With WC, we obtain for Ga₃InP₂As₂ (#160) (remark: doubtful: the gap is so narrow that the bands may be crossed or inverted) a calculated E_gap of 0.12 eV.
With GGA-PBEsol, we obtain for the titanium niobium silicide TiNbSi₂ (#71) (remark: without LO-TO splitting) a highest phonon wavenumber at q = 0 (without LO–TO splitting) of 389 cm-1.
Calculations on intermetallic NiCu₂Pt (#123) with optB86b-vdW yield an electronic density of states near the Fermi level (within about 0.2 eV) of 1.297 states/eV per atom and an average electron speed at the Fermi level of 2.615 10⁵ m/s.
Calculations on YNbO₄ (yttrium niobate) (#141) (on the lattice of YVO4) with GGA-PBEsol yield an εs of 10.1.
With r²SCAN+SOC, we obtain for Nb₃HfCN₃ (#38) an electronic density of states near the Fermi level (within about 0.2 eV) of 0.284 states/eV per atom.
With GGA-PBEsol, we obtain for Tl₂H₂I₃Br (#42) (-1% biaxial strain in the (001) plane) a calculated smallest direct gap of 1.587 eV.
Calculations on intermetallic ScZrNi₄Ga₂ (#187) with MACE-MPA-0 (machine-learned potential) (remark: without LO-TO splitting) yield a highest phonon wavenumber at q = 0 (without LO–TO splitting) of 238 cm-1.
Calculations on MoHf₂SiC₄ (#156) (+2.25% uniaxial strain along [1-100], other dimensions held) with PBEsol+DMFT yield a maximum long-time d-shell magnetic moment in the paramagnetic phase of 0.209 μB, a highest instantaneous on-site magnetic moment of the d electrons of 1.738 μB and a m*/m_band of 1.145.